Calculations on NbV3O10 (P1) with DFT-LDA (remark: doubtful: it includes the strain energy of another functional's geometry) yield an energy of mixing from V2O5 and Nb2O5 in the Cc structure of 18.58 meV/atom.
With r2SCAN meta-GGA, we obtain for Nb$_3$VO$_{10}$ (P1, triclinic) an energy of mixing from V2O5 and Nb2O5 in the Cc structure of -15.41 meV/atom.